Simulation summary

## AgAu3Cu2Ga4 (Amm2)
r2SCAN+SOC results
remark: doubtful: it includes the strain energy of another functional's geometry
enthalpy of mixing ΔH_mix from the I4mm end members Ag2CuGa2 and Au2CuGa2: -4.388 meV/atom

## Zr4SnSe5Te5 (P3m1)
r2SCAN+D3(BJ) results
DOS near EF (about ±0.4 eV): 0.206 states/eV per atom

## HfNb4N5 (I4/m)
SevenNet-l3i5 (machine-learned potential) results
E_f: -1.13 eV atom⁻¹

## Cd2Hg2STe3 (Cm)
PBEsol results
volume per atom: 31.8 A^3/atom

## Ca2AgZn2P3 (P6_3/mmc), neutral antisite P on the Ag sublattice (PAg), supercell of 48 atoms
HSE06 results
theoretical energy gap between occupied and unoccupied states: 0.064 eV

## Hf2PtS3Se3, P atom occupying a Se lattice site (PSe) (site 1 of 3) in a sheet, site fraction 1/9
r2SCAN results
cell parameter a: 3.640 Å
b lattice parameter: 18.43 Å
thickness between the outermost atoms: 3.347 Å
avg. dopant–NN distance (3 neighbors): 2.533 Å
relative variation of the area per atom: -1.532 %

## Pb5CdS6 (C2/m), (100) surface, 10.1 Å film
HSE06 results
electron affinity χ: 4.17 eV

## L12 TaRh3
HSE06 results
DOS near EF (about ±0.4 eV): 0.388 states/eV per atom

## Ti2Rh2ZnCu (C2/m)
BLYP results
DOS near EF (about ±0.4 eV): 0.657 states/eV per atom

## Co4Ga3Ge (P4/mmm)
PBEsol results
DOS near EF (about ±0.2 eV): 0.553 states/eV per atom
spin polarization around the Fermi energy: 32.93 %
modulus of rigidity (Hill average): 62.64 GPa
VRH Young's modulus: 169.6 GPa
c11: 247.4 GPa
c12: 169.3 GPa

## CaCuAuSiSe4 (C2)
PBEsol results
remark: doubtful: the gap is so narrow that the bands may be inverted
directionally averaged hole effective mass (harmonic mean): 0.693 m₀

## Ge3Sb2SeTe5 (P1)
r2SCAN results
remark: doubtful
DOS near EF (about ±0.4 eV): 0.226 states/eV per atom

## BeZn2SeTe2 (P3m1), (11-20) surface, 8.2 Å film
BEEF-vdW results
electron affinity χ: 3.72 eV

## CdIn2GeN4 (I-42m)
rSCAN results
directionally averaged hole effective mass (harmonic mean): 0.170 m₀

## MnNi3(100) surface (I4/mmm), thickness t = 3.5 Å
PBEsol+SOC results
remark: not the ground state
work function φ: 4.58 eV

## Co2C (Pnnm)
HSE06 results
DOS near EF (about ±0.4 eV): 0.519 states/eV per atom

## Co5Pd(110) surface (P4/mmm), thickness t = 3.6 Å
PBEsol results
theoretical band-gap energy: 0.00 eV

## PbCdSn2Te4 (C2/m), (010) surface, 4.4 Å film
PBEsol results
ionization potential (IP): 4.70 eV

## SrRh2As2(001) surface (P2_1/c), thickness t = 12.6 Å
MACE-MPA-0 (machine-learned potential) results
specific surface energy: 0.72 J m⁻²

## Sc2GeSe(10-10) surface (R-3m), thickness t = 4.4 Å
r2SCAN results
work function φ: 3.66 eV

## SrCu2O3 (Cmmm), Ca atom occupying a Cu lattice site (CaCu), site fraction 1/12
r2SCAN+rVV10 results
DOS near EF (about ±0.4 eV): 0.301 states/eV per atom

## PtAu2 (P-3m1)
r2SCAN results
E_f: 0.01 eV atom⁻¹

## Cs2TaF2Br4 (C2/m), (110) surface, 6.1 Å film
r2SCAN+rVV10+SOC results
work function φ: 3.43 eV

## Si3C2Ge (P-4m2), neutral C interstitial, 48-atom cell
LDA results
DOS near EF (about ±0.4 eV): 0.169 states/eV per atom

## La2Rh3Zn(10-10) surface (P6_3/mmc), thickness t = 14.5 Å
PBEsol results
DOS near EF (about ±0.2 eV): 0.696 states/eV per atom

## Sr3CaHf4O12 (Pm)
HSE06 results
theoretical widest gap in the density of states around EF: 5.912 eV
theoretical energy gap between occupied and unoccupied states: 5.912 eV

## Ba2Pt3CuGe4 (P-4m2), neutral Cu-on-Pt antisite (4-fold site), 30-atom cell, from the pure elements
LDA results
remark: doubtful: it includes the strain energy of another functional's geometry
defect formation enthalpy ΔHf: 1.15 eV

## MgLa2 (P4/mmm), (110) surface, 10.6 Å film
HSE06 results
DOS near EF (about ±0.2 eV): 1.037 states/eV per atom

## Y5SbSe4 (C2/m), Br atom occupying a Se lattice site (BrSe) (site 2 of 2), site fraction 1/20
r2SCAN+SOC results
remark: doubtful: it includes the strain energy of another functional's geometry
substitution energy: 1.76 eV

## FeCoNiAl (F-43m), Mn substituting for Co, 1 in 8
LDA results
DOS near EF (about ±0.4 eV): 1.048 states/eV per atom
spin polarization around the Fermi energy: -50.24 %
highest spin magnetic moment among all atomic sites: 2.567 μ_B

## Hf2Ti2VSe10 (C2/m), sheet, 1 layer
HSE06+D3(BJ) results
theoretical band-gap energy: 0.00 eV

## Cs2SiH6 (Fm-3m), (110) surface, 5.9 Å film
HSE06 results
theoretical band-gap energy: 3.26 eV